Computed values

Zn2Sn2GeO8 (space group C2/m) by mBJ -> calculated band gap 3.57 eV
tetragonal HfMgTi₂As₂ (space group I4mm) by HSE06 -> calculated band gap 0.00 eV